1. K₂LaBiS₄ (P2/m, no. 10): SevenNet-l3i5 (machine-learned potential) B_0 38 GPa
2. RbCdP (P4/nmm, no. 129): PET-OMat-S+D3(BJ) (machine-learned potential) B_0 29 GPa
3. PbCd₂ZnSe₄ (Pm, no. 6): SevenNet-0 (machine-learned potential) B_0 41 GPa
4. TiNb₅N₆ (P6̄2m, no. 189): PET-OMat-S (machine-learned potential) B_0 309 GPa
5. InGaAlAs3 (Pmm2): DFT-PBEsol B_0 65 GPa
6. Ga₄Al₂Sb₃As₃ (P4̄m2, no. 115): PET-OMat-S (machine-learned potential) B_0 53 GPa
7. Hf₂CuAs₄ (P4̄m2, no. 115): DFT-PBEsol B_0 122 GPa
8. Nb3Pt2 (I4/mmm): DFT-HSE06 B_0 238 GPa
9. LuCuO2 (R-3m): DFT-PBEsol B_0 134 GPa
10. Ca3Ag2 (Immm): PET-OMAD-S (machine-learned potential) B_0 31 GPa
11. KO₃At (R3c, no. 161): DFT-PBEsol B_0 49 GPa
12. Hf₂V₃Mn (R3̄m, no. 166): PET-OMat-S (machine-learned potential) B_0 154 GPa